r2SCAN+rVV10 run on CuY6Cs5Se12 (space group P2_1/m) finished: formation energy from the elements = -1.94 eV atom⁻¹
r²SCAN run on Sn2In2Au5AgPd10 (space group C2/m) finished: atomic volume = 16.6 Å3/atom
r2SCAN+U run on MgNiScTaO6 (space group R3) finished: rigidity modulus = 90 GPa, Young's modulus E = 231 GPa
LDA run on Hf4Bi4Ba3K5O24 (space group P-43m) finished: rigidity modulus = 93 GPa, Young's modulus E = 232 GPa